formula & symmetry & method & lattice thermal conductivity at 300 K by Slack's formula [W/(m K)] \\
\hline
TiV2O7 & Pa-3 & Slack's formula on r²SCAN's elastic constants & 2.9 \\